## SnSb3 (space group R-3m), (0001) surface, 11.0 Å film
r2SCAN-L results
remark: doubtful
near-Fermi-level density of states (DOS, window half-width ≈ 0.2 eV): 0.354 states/eV per atom

## Bi<sub>2</sub>MnMgS<sub>4</sub>Cl<sub>2</sub> (space group C2/m)
HSE06 results
remark: not the ground state
E<sub>f</sub>: -1.02 eV atom⁻¹

## SnRuSc<sub>2</sub>(110) surface (space group P4/mmm), 4.5 Å film
r²SCAN results
near-Fermi-level density of states (DOS, window half-width ≈ 0.2 eV): 0.687 states/eV per atom

## CsY2F7 (space group Cmmm), neutral F vacancy (site 3 of 3), 40-atom cell
LDA results
net μ<sub>spin</sub> per cell: 1 μB
maximum local spin moment: 0.484 μB

## MoTi<sub>3</sub>Si<sub>4</sub> (space group Pmmm), neutral C interstitial (C<sub>i</sub>), 32-atom cell
PBEsol results
near-Fermi-level density of states (DOS, window half-width ≈ 0.4 eV): 0.609 states/eV per atom

## RhSeSO8 (space group Cm)
r2SCAN-L results
maximum local spin moment: 0.524 μB

## AlLaGe<sub>2</sub>, (001) surface slab, about 7 Å thick (on the ordered crystal's own axes), with Sn for the outermost Al
vdW-DF-cx results
work function Φ: 4.09 eV

## Hg2Al3GaSe4Te4 (space group C2)
GAM results
CBM effective mass: 0.15 m_0

## manganese ditelluride (space group Cmcm)
HISS results
maximum local spin moment: 4.219 μB
experimental value: MnTe2 (pyrite, Pa-3): ordered moment = 5 μB (for Mn)

## Y3GaO (space group Cmcm)
LDA results
computed band gap E<sub>g</sub>: 0.00 eV

## Ga<sub>2</sub>Ir<sub>4</sub>ScMg (space group P4/mmm)
HSE06 results
elastic tensor component C<sub>33</sub>: 349.3 GPa
elastic tensor component C<sub>44</sub>: 123.9 GPa
Hill-averaged Poisson ratio: 0.272

## MgLa2Cu3Zn4 (space group P-4m2), neutral Cu-on-Zn antisite (site 1 of 3), 40-atom cell
HSE06 results
near-Fermi-level density of states (DOS, window half-width ≈ 0.4 eV): 0.608 states/eV per atom